According to EV93, a (0 1 0) slab of orthorhombic BaTeI in Immm, No. 71 (6.5 Å film) has an ionization potential (IP) of 4.8 eV. According to r2SCAN, a (1 0 0) slab of tetragonal LaSnSe in I4/mmm, No. 139 (8.4 Å film) has a density of states N(E) averaged over approximately E$_{F}$ ± 0.2 eV of 0.519 states/eV per atom. According to PBEsol, a neutral Co-on-Ti antisite (site 1 of 2) in tetragonal Ti$_{2}$Ir$_{2}$Co$_{2}$GaAl in P-4m2, No. 115 (32-atom cell, from the pure elements) has a formation enthalpy of 2.3 eV. At the HISS level, a (11-20) slab of trigonal RbKCd$_{2}$As$_{2}$ in P-3m1, No. 164 (9.0 Å film) shows a CBM depth below vacuum of 2.7 eV. At the PBEsol level, a (1 0 0) slab of tetragonal RhCo$_{8}$ in I4/mmm, No. 139 (14.9 Å film) shows an average nearest-neighbor distance of 2.405 angstrom, a film thickness (nucleus to nucleus) of 13.47 angstrom and a shortest interatomic distance of 2.318 angstrom. According to OFR2, orthorhombic CrMoRu$_{6}$Al$_{4}$ in Amm2, No. 38 has a computed energy gap of 0.0 eV. According to r2SCAN+SOC, a neutral Au vacancy in tetragonal BaAuIn$_{2}$Ge in I4mm, No. 107 (25-atom cell, from the pure elements) (remark: doubtful: it includes the strain energy of another functional's geometry) has a formation enthalpy of 1.5 eV. According to r2SCAN+D3(BJ)-ATM, As on the S site in rhombohedral HgIn$_{4}$P$_{4}$S in R3m, No. 160 (1 in 4) has an energy of substitution of 1.8 eV. At the TM level, a (10-10) film of Zr8NO2 (about 12 Å thick (on the ordered crystal's own axes), with Se for the outermost O) shows a density of states N(E) averaged over approximately E$_{F}$ ± 0.2 eV of 0.944 states/eV per atom. At the r2SCAN level, a neutral Mo-on-Ta antisite in tetragonal TaMo$_{7}$ in P4/mmm, No. 123 (32-atom cell) shows an average outward movement of the atoms coordinating the defect site of -0.024 angstrom and a largest displacement of a host atom of 0.024 angstrom. According to LDA, B on the P site (site 1 of 2) in monoclinic La$_{5}$P$_{4}$S in C2/m, No. 12 (1 in 12) has a density of states N(E) averaged over approximately E$_{F}$ ± 0.4 eV of 0.305 states/eV per atom. According to PBEsol, monoclinic Sc$_{4}$AgAuHgAl in C2/m, No. 12 has an E$_{form}$ of -0.5 eV atom⁻¹. According to SevenNet-l3i5 (machine-learned potential), a neutral Co vacancy in cubic HfCo$_{2}$ in Fd-3m, No. 227 (24-atom cell, Hf-rich) (remark: doubtful: the cells may differ in a second way, such as a distortion that only some of them made, so their differences needn't come from the stated change) has a formation enthalpy of 1.4 eV. At the PBEsol level, a (11-20) film of ZnSnSbBi (about 9 Å thick (on the ordered crystal's own axes), with P for the outermost Bi) shows a CBM depth below vacuum of 4.5 eV. According to PET-MAD-S 1.6 (machine-learned potential), tetragonal RaZnPF in P4/nmm, No. 129 has a second-order elastic constant C$_{44}$ of 26.27 GPa and a ν$_{VRH}$ of 0.323. According to r2SCAN+D3(BJ)-ATM, tetragonal Mg$_{3}$Sc$_{4}$Rh in P4/mmm, No. 123 has a density of states N(E) averaged over approximately E$_{F}$ ± 0.4 eV of 0.761 states/eV per atom, a DOS spin polarization near E$_{F}$ of 10.80 % and a largest local magnetic moment (spin contribution) of 0.308 μ_B. According to HSE06, a (10-10) slab of trigonal Ta$_{4}$Nb$_{5}$ in P-3m1, No. 164 (16.1 Å film) has a work function of 3.8 eV. At the HISS level, Ba4SbTe2Cl in I4/mmm shows a computed maximum bandgap in the neighbourhood of the Fermi energy of 1.340 eV and a computed energy of the lowest unoccupied state relative to the highest occupied state of 1.340 eV. At the SevenNet-0 (machine-learned potential) level, a neutral Ir-on-Cu antisite in IrNiCu2Al4 in Cmm2 (32-atom cell, from the pure elements) shows a formation enthalpy of -1.2 eV. According to rVV10, a sheet of WO2Cl2 in Cc (2 layers) has an ionization potential (IP) of 8.1 eV. According to r2SCAN, orthorhombic barium germanate has a cell parameter a of 4.625 angstrom, a cell parameter along the b axis of 5.735 angstrom, a c of 12.88 angstrom, a mass density of 5.018 g/cm3, an average nearest-neighbor distance of 1.923 angstrom and a shortest interatomic distance of 1.720 angstrom. In experiments on BaGeO3 (hexagonal), the density is 4.73 g/cm³. According to HSE06, a neutral Ga vacancy (next to 2 Ga, 2 Hf and 5 Zr) in monoclinic HfZrGa$_{2}$ in C2, No. 5 (32-atom cell) has a density of states N(E) averaged over approximately E$_{F}$ ± 0.4 eV of 0.481 states/eV per atom. At the rVV10 level, trigonal CoTeS in P3m1, No. 156 shows a second-order elastic constant C$_{13}$ of 39.44 GPa, a second-order elastic constant C$_{33}$ of 47.35 GPa, a second-order elastic constant C$_{44}$ of 13.09 GPa and a ν$_{VRH}$ of 0.334. At the r2SCAN level, monoclinic Si$_{11}$Ge in C2, No. 5 shows a m$_{e}$* of 0.22 m0.